Nb in Im-3m, interstitial Cl, most stable site, Cl next to 6 Nb; r²SCAN; smallest ħω of the three localized Cl modes in a rigid host lattice: 38 meV; Cl vibrational energy ħω (middle of three modes, frozen host lattice): 38 meV; energy of the highest of the three local vibrational modes of Cl in a frozen host lattice: 58 meV
rhodium silicide in Pnma, Cl at a vacancy trap on the Si sublattice, Cl coordination: 6 Rh + 2 Si; r²SCAN; smallest ħω of the three localized Cl modes in a rigid host lattice: 25 meV; Cl vibrational energy ħω (middle of three modes, frozen host lattice): 28 meV; energy of the highest of the three local vibrational modes of Cl in a frozen host lattice: 31 meV
Ti2AlN in P63/mmc, Cl trapped at a vacancy of N, Cl next to 6 Ti; r²SCAN; smallest ħω of the three localized Cl modes in a rigid host lattice: 46 meV; Cl vibrational energy ħω (middle of three modes, frozen host lattice): 51 meV; energy of the highest of the three local vibrational modes of Cl in a frozen host lattice: 51 meV